{"formula": "BiSb3Si4O14", "sg": "R-3m", "xc": "MACE-MPA-0+D3(BJ) (machine-learned potential)", "C44 [GPa]": 82.41, "Poisson's ratio from the Hill-averaged bulk and shear moduli": 0.338, "speed of sound (longitudinal, polycrystalline) [km s⁻¹]": 7.342, "speed of sound (shear waves, polycrystal) [km s⁻¹]": 3.633, "Debye temperature from elastic constants [K]": 550.4}